## a-SiO₂ with an OH site density of 4.1 sites/nm², reaction [C2H3O2]* + Ru(PhEt)(Et-chd) → [C2H3O2]Ru(PhEt)* + Et-chd (Ru(PhEt)(Et-chd) = (1-ethyl-1,4-cyclohexadiene)(ethylbenzene)ruthenium) at a full inhibitor layer of acetic acid (bound by AcOH + OH* → C2H3O2* + H2O; 3.4 per nm²), less one molecule per cell,, 1.45 nm² slab cell, gas phase at 10 Pa
transition-state theory on r2SCAN+rVV10 results
remark: not checked against measurements; crowded by its periodic images; from a constrained structure, not a true saddle; one patch of a glass that a learned potential made; the products lie above the transition state; the slab has a lower form; with estimated vibrations
log10 of the prefactor of the reaction from the adsorbed state in s⁻¹ at 250 °C: 13.0
log10 of the rate constant from the adsorbed state in s⁻¹ at 250 °C: -11.3

## clean Ru(0001) surface, reaction [C2H3O2]* + Ti(NMe2)4 → NMe2* + [C2H3O2]Ti(NMe2)3* (Ti(NMe2)4 = tetrakis(dimethylamido)titanium) at a full inhibitor layer of acetic acid (bound by AcOH → C2H3O2* + ½ H2; 7.6 per nm²), less one molecule per cell,, 1.57 nm² slab cell, gas phase at 10 Pa
transition-state theory on r2SCAN+rVV10 results
remark: not checked against measurements; with estimated vibrations
log10 of the prefactor of the reaction from the adsorbed state in s⁻¹ at 250 °C: 8.1
log10 of the rate constant from the adsorbed state in s⁻¹ at 250 °C: -10.0

## clean W(110) surface, reaction [C2H3O2]* + Hf(NMe2)4 → NMe2* + [C2H3O2]Hf(NMe2)3* (Hf(NMe2)4 = tetrakis(dimethylamido)hafnium) at a full inhibitor layer of acetic acid (bound by AcOH → C2H3O2* + ½ H2; 7.4 per nm²), 1.48 nm² slab cell, gas phase at 10 Pa
transition-state theory on r2SCAN+rVV10 results
remark: not checked against measurements; from a constrained structure, not a true saddle; with estimated vibrations
log10 of the prefactor of the reaction from the adsorbed state in s⁻¹ at 250 °C: 8.5
log10 of the rate constant from the adsorbed state in s⁻¹ at 250 °C: -64.1

## β-Si₃N₄(0001) with 6.0 × 10¹⁴ cm⁻² OH and 6.0 × 10¹⁴ cm⁻² NH, reaction O-[C3H9Si]* + Ru(EtCp)2 → O-Ru(EtCp)* + [C3H9Si]EtCp (Ru(EtCp)2 = bis(ethylcyclopentadienyl)ruthenium) at a full inhibitor layer of (dimethylamino)trimethylsilane (bound by SiMe3(NMe2) + H* → SiC3H9* + C2H7N; 2.0 per nm²), 1.50 nm² slab cell, gas phase at 10 Pa
transition-state theory on r2SCAN+rVV10 results
remark: not checked against measurements; from a constrained structure, not a true saddle; the slab has a lower form; with estimated vibrations
log10 of the prefactor of the reaction from the adsorbed state in s⁻¹ at 250 °C: 13.2
log10 of the rate constant from the adsorbed state in s⁻¹ at 250 °C: -38.3